Simulation summary

the gas-phase ion-pair formation e⁻ + Sc(vinyl)Cl2 → Sc(vinyl)Cl⁺ + Cl⁻ + e⁻ by ωB97M-V//ωB97X-D3(BJ) (remark: not checked against measurements) -> thermochemical onset at 0 K 7.99 eV
SiO₂/Si₃N₄ interface model 2, N atom (bonded to 2 Si at 1.66 to 1.68 Å with an angle of 88°; 0.0 Å from the defect's centre; 1.3 Å into the amorphous Si3N4 from the interface) at an N dangling bond (backed by two Si) (charge -1; 1.3 Å into the amorphous Si3N4 from the interface) in a stack by r2SCAN ΔSCF on HSE06 geometries (remark: atoms' shifts narrowly missed their lab check; one small model of the interface) -> N 1s core-level shift with respect to the mean binding energy in the interior of a-Si₃N₄ without the defect -2.18 eV
Si(CH₃)(CHCH₂)* fragmentation step giving SiCH₃* + CH₂CH* on an Cu(111) slab by harmonic transition-state theory on rev-vdW-DF2 (remark: this method missed its lab check on barriers; the saddle has no imaginary mode on a rigid slab) -> log10 of the forward rate constant in s⁻¹ at 200 °C 6.0, log10 of the forward rate constant in s⁻¹ at 300 °C 7.1, log10 of the forward rate constant in s⁻¹ at 400 °C 7.9, lg(k_rev/s⁻¹) at 300 °C, site-normalised, unit coverages 12.1
gas-phase Cl-loss channel [VCl₃I]⁺ → [VCl₂I]⁺ + Cl by ωB97M-V//ωB97X-D3(BJ) (remark: not checked against measurements; unsure, as CCSD(T) disagrees) -> dissociation energy D_0 2.86 eV
InGaZnO4 (P2/m), interstitial F, with its cations ordered, in its lowest form at each charge by DD-r2SCAN (remark: not checked against measurements) -> lowest principal value of the elastic dipole tensor for q = -1, EF = E_VBM (positive = expansive) 2.1 eV, elastic dipole P_mid (intermediate eigenvalue, positive for outward expansion of the crystal), charge -1, EF = VBM 9.9 eV, P_max(q = -1, EF = E_VBM), largest eigenvalue of the elastic dipole tensor (positive = expansion) 13.7 eV
Te_S in free-standing monolayer 1T-PtS₂ by HSE (remark: such values missed their lab check) -> trap level Et − Ev (+/0) -0.16 eV, trap depth Ec − Et (+/0) 2.85 eV, defect level ε(+1/0) with respect to the vacuum level -7.18 eV
Cu₂O(100) with 5.6 bridging OH per 100 Å² (model for the native oxide on copper), reaction O-H* + Ru(dmpd)2 → O-Ru(dmpd)* + Hdmpd (Ru(dmpd)2 = bis(2,4-dimethylpentadienyl)ruthenium), 1.43 nm² cell by rev-vdW-DF2//r2SCAN+rVV10 (remark: not checked against measurements) -> adsorbed-product state energy with respect to the isolated reactants -0.16 eV, net reaction energy with reactants and products at infinite separation 0.74 eV, desorption energy E_des of the gas-phase product 0.91 eV
stack of MoS2, MoS2 and WS2 (bottom to top) in AbA CaC BcB stacking, sites lettered from the bottom, anions in capitals, strained to a common lattice by rev-vdW-DF2 with spin-orbit coupling (remark: not checked against measurements) -> Γ-point valence band edge referenced to the upper vacuum level -5.462 eV, contribution of layer 1 from the bottom to the valence band maximum 23 %, contribution of layer 2 from the bottom to the valence band maximum 56 %, contribution of layer 3 from the bottom to the valence band maximum 22 %, energy of the conduction band bottom at 0.53 of the Γ-to-K line with the top-side vacuum level set to zero -4.397 eV, projected weight of the lowest-energy conduction band state on layer 1 from the bottom 24 %
silver in place of an tantalum atom in amorphous TaN, mean over sites by r²SCAN (remark: not checked against measurements; a learned potential made the glass) -> substitutional defect formation energy (bulk Ag and bulk Ta reservoirs) 3.16 eV
transition state of the gas-phase reaction HfCpCl3 + Si(OH)3(Si(OH)3) → Hf(Si(OH)3)CpCl2 + SiCl(OH)3, singlet path; second reactant: a molecular model of an oxygen vacancy, which is an Si-Si bond; surface modeled: silica by ωB97X-D3(BJ) (remark: another of the model's groups binds in the highest saddle, which may lie too low) -> imaginary-mode wavenumber (magnitude) 34 1/cm, length of the shorter additional bond between the reactants (Hf-O) 2.20 Å, MBO(Hf–O) for the shorter additional inter-reactant bond 0.44, Hf–O bond length for the longer additional bond between the two reactants 2.22 Å, bond order (Mayer) of the longer extra hafnium–oxygen bond joining the two reactants 0.45, net charge of the first reactant fragment from Hirshfeld population analysis -0.01 e
tetragonal HfAl₃ (#139), Hf_Al-V_Al pair, D022 structure by r²SCAN (remark: this method missed its lab check on diffusion in compounds; its lowest form is Hf vacancy plus 2 × Hf on Al's site) -> in-plane migration energy Em (⊥ c) 1.86 eV, sum of defect formation energy and basal-plane migration barrier, stoichiometric crystal at 300 °C 4.31 eV, ETS for migration within the ab plane, with the unreconstructed defect as the energy zero 1.37 eV, c-axis migration barrier 2.13 eV, c-axis diffusion activation energy Q, E_f + Em, stoichiometric composition at 300 °C 4.58 eV, diffusion barrier along [001] with the lowest metastable state along the pathway as the energy zero 1.64 eV
gaseous AlMe3(NCMe), name: (acetonitrile)trimethylaluminium by binary-encounter-Bethe (BEB) theory on Hartree-Fock orbitals with an ωB97M-V threshold (remark: not checked against measurements) -> electron-impact TICS at 70 eV 19.1 Å², electron-impact TICS at 100 eV 18.3 Å², electron-impact TICS at 200 eV 14.2 Å², electron-impact TICS at 500 eV 8.20 Å², electron-impact TICS at 1000 eV 4.94 Å²
Σ11 (332) symmetrical tilt grain boundary with a [11̄0] tilt axis in body-centered cubic molybdenum by GGA-PBEsol (remark: the same calculation in r2SCAN missed its lab check) -> GB energy 1.866 J/m²
Cl atom elimination from TaCl₃I upon gas-phase electron capture to leave the TaCl₂I⁻ anion by r2SCAN-D4//ωB97X-D3(BJ) (remark: not checked against measurements) -> thermochemical onset at 0 K 2.97 eV
O vacancy near the amorphous SiO₂/amorphous InGaZnO₄ interface (model 2), 3.2 Å into the amorphous InGaZnO4 from interface 1, at a site bonded to 2 Ga + 1 Zn by HSE (remark: one site in one model; this method missed its lab check) -> isotropic part of the 69Ga hyperfine tensor at the atom with the largest spin, charge state +1 3311.0 MHz
gas-phase dissociation NiH(acac) → NiH + acac, acac: acetylacetonato by B2GP-PLYP-D3(BJ)//ωB97X-D3(BJ) (remark: not checked against measurements; spin-contaminated) -> bond dissociation energy (BDE) at 0 K 4.03 eV